{"compound": "K2NaAlAs2", "space_group": "Ibam", "method": "r2SCAN+rVV10", "shear elastic modulus [GPa]": 17, "modulus of elasticity [GPa]": 42}
{"compound": "Al2Si2O7", "space_group": "C2/m", "method": "r²SCAN", "shear elastic modulus [GPa]": 75.8, "modulus of elasticity [GPa]": 201}
{"compound": "PbCdBa2", "space_group": "Fm-3m, cubic", "method": "r2SCAN+rVV10", "shear elastic modulus [GPa]": 18, "modulus of elasticity [GPa]": 45}
{"compound": "Al2BeGeO6", "space_group": "Pmn21, orthorhombic", "method": "r²SCAN", "shear elastic modulus [GPa]": 139, "modulus of elasticity [GPa]": 345}
{"compound": "NiScYbSi2", "space_group": "C2/m, monoclinic", "method": "r²SCAN", "shear elastic modulus [GPa]": 67.4, "modulus of elasticity [GPa]": 166}
{"compound": "Ni4Y3Si4", "space_group": "Immm, orthorhombic", "method": "r²SCAN", "shear elastic modulus [GPa]": 57, "modulus of elasticity [GPa]": 149}
{"compound": "La2GeTe", "space_group": "P63/mmc", "method": "r²SCAN", "shear elastic modulus [GPa]": 32, "modulus of elasticity [GPa]": 80}
{"compound": "BeLiN", "space_group": "P4/nmm, tetragonal", "method": "r²SCAN", "shear elastic modulus [GPa]": 89.3, "modulus of elasticity [GPa]": 219}
{"compound": "WRu2B", "space_group": "C2/m", "method": "r²SCAN", "shear elastic modulus [GPa]": 157, "modulus of elasticity [GPa]": 408}
{"compound": "Os2SbS3", "space_group": "C2/m", "method": "r²SCAN", "shear elastic modulus [GPa]": 102, "modulus of elasticity [GPa]": 251}
{"compound": "Co6HfLuB4", "space_group": "P6/mmm, hexagonal", "method": "r²SCAN", "shear elastic modulus [GPa]": 152.4, "modulus of elasticity [GPa]": 379}
{"compound": "Sn4Pt", "space_group": "Ccce, orthorhombic", "method": "r²SCAN", "shear elastic modulus [GPa]": 37, "modulus of elasticity [GPa]": 94}
{"compound": "Rb2SiF6", "space_group": "P-3m1", "system": "no spin", "method": "r²SCAN", "shear elastic modulus [GPa]": 15, "modulus of elasticity [GPa]": 39}
{"compound": "Os2PrSi2", "space_group": "I4/mmm, tetragonal", "method": "GGA-PBE", "shear elastic modulus [GPa]": 86.6, "modulus of elasticity [GPa]": 217}
{"compound": "EuRu2Si2", "space_group": "I4/mmm", "method": "r²SCAN", "shear elastic modulus [GPa]": 76, "modulus of elasticity [GPa]": 186}
{"compound": "Pb2InPt2", "space_group": "P63/mmc, hexagonal", "method": "r²SCAN", "shear elastic modulus [GPa]": 27, "modulus of elasticity [GPa]": 74}
{"compound": "CoNaGeO4", "space_group": "P2/c, monoclinic", "method": "r²SCAN", "shear elastic modulus [GPa]": 55, "modulus of elasticity [GPa]": 140}
{"compound": "Al3Cr4Sc2C3", "space_group": "C2/m, monoclinic", "method": "r²SCAN", "shear elastic modulus [GPa]": 112.7, "modulus of elasticity [GPa]": 267}
{"compound": "MoCo2Be20", "space_group": "Fd-3m", "method": "r²SCAN", "shear elastic modulus [GPa]": 144, "modulus of elasticity [GPa]": 327}
{"compound": "KAlC2O6", "space_group": "R-3c, rhombohedral", "method": "r²SCAN", "shear elastic modulus [GPa]": 39, "modulus of elasticity [GPa]": 98}
{"compound": "C14 Mg2Ca", "method": "GGA-PBE", "shear elastic modulus [GPa]": 20, "modulus of elasticity [GPa]": 50, "lab value": "shear modulus = 21.3 GPa (Voigt average from measured stiffnesses)"}
{"compound": "YPd2Sn", "space_group": "Fm-3m", "method": "GGA-PBE", "shear elastic modulus [GPa]": 20, "modulus of elasticity [GPa]": 56}
{"compound": "GaMgSc2Si", "space_group": "Pmc21, orthorhombic", "method": "r²SCAN", "shear elastic modulus [GPa]": 61, "modulus of elasticity [GPa]": 147}
{"compound": "Ti7Mo2Al3", "space_group": "I4/mmm", "method": "r²SCAN", "shear elastic modulus [GPa]": 59, "modulus of elasticity [GPa]": 156}
{"compound": "Mo2YNaO8", "space_group": "P422, tetragonal", "method": "r²SCAN", "shear elastic modulus [GPa]": 37, "modulus of elasticity [GPa]": 96}
{"compound": "PbInTi8", "space_group": "P4/m, tetragonal", "method": "r²SCAN", "shear elastic modulus [GPa]": 55, "modulus of elasticity [GPa]": 142}
{"compound": "half-Heusler BiAuCa", "method": "r2SCAN+rVV10", "shear elastic modulus [GPa]": 29, "modulus of elasticity [GPa]": 75}
{"compound": "ScLiSi", "space_group": "P-62m, hexagonal", "method": "GGA-PBE", "shear elastic modulus [GPa]": 54, "modulus of elasticity [GPa]": 129}
{"compound": "Ga2LiBrCl6", "space_group": "Cc, monoclinic", "method": "r2SCAN+rVV10", "shear elastic modulus [GPa]": 2.7, "modulus of elasticity [GPa]": 7}
{"compound": "YIrGe", "space_group": "Pnma", "method": "r²SCAN", "shear elastic modulus [GPa]": 72, "modulus of elasticity [GPa]": 185}
{"compound": "VReRuGe", "space_group": "F-43m", "method": "r²SCAN", "shear elastic modulus [GPa]": 119, "modulus of elasticity [GPa]": 313}
{"compound": "Au2MgGd2", "space_group": "P4/mbm, tetragonal", "method": "r²SCAN", "shear elastic modulus [GPa]": 26, "modulus of elasticity [GPa]": 69}